When the band of the symmetric Si-C stretch of CH3 bonded to Si (mixed with the Si-O stretch of O bonded to C and Si; motion of the slab's own bonds; one mode per cell) at the reacting site after the step O-H* + SiMe3(OMe) → O-SiMe2(OMe)* + CH4 on α-cristobalite SiO2(101) with 4.9 single silanols per nm² (1.6 nm² cell) is calculated with r2SCAN+rVV10 (remark: not checked against measurements; the product may have lower forms; less sure, as it couples to atoms that were held), the per-cell infrared absorption intensity for light polarized normal to the surface is 2.3 km/mol.